{"compound": "Pt2ReO4", "space_group": "C2/m", "method": "a learned potential, on a structure that the potential relaxed and DFT didn't", "volume after relaxation with a machine-learning interatomic potential instead of DFT [A^3/atom]": 11.76, "MLIP formation energy (MLIP-relaxed structure, no DFT relaxation) [eV per atom]": -0.878, "ΔE_MLIP vs. competing phases (MLIP-relaxed, not DFT-relaxed) [meV atom⁻¹]": 152}